With optB88-vdW, we obtain for a neutral Br vacancy (site 2 of 3) in ZrBr2Cl (space group Amm2) (32-atom cell, from the pure elements) (remark: doubtful: it includes the strain energy of another functional's geometry) a formation energy E$_f$ of 4.13 eV.